Calculated properties

crystal, space group, case, theory, remark, result
IrO2, P42/mnm, "dissolved Mn, rich limits set by the pure elements or spontaneous vacancies, ignoring other compounds", optB86b-vdW on r2SCAN geometries, the same calculation in r2SCAN missed its lab check; this route is in doubt, "equilibrium Ea for Ir-vacancy-assisted diffusion from the ground-state site, Ir-rich 7.18 eV; activation energy for Ir-vacancy-mediated diffusion at equilibrium under O-rich conditions, referenced to the most stable site 4.34 eV"
IrSi, Pnma, "dissolved V, rich limits set by the pure elements or spontaneous vacancies, ignoring other compounds", PBEsol on r2SCAN geometries, the same calculation in r2SCAN missed its lab check; this route is in doubt, "equilibrium Ea for Ir-vacancy-assisted diffusion from the ground-state site, Ir-rich 5.39 eV; activation energy for Ir-vacancy-mediated diffusion at equilibrium under Si-rich conditions, referenced to the most stable site 3.35 eV"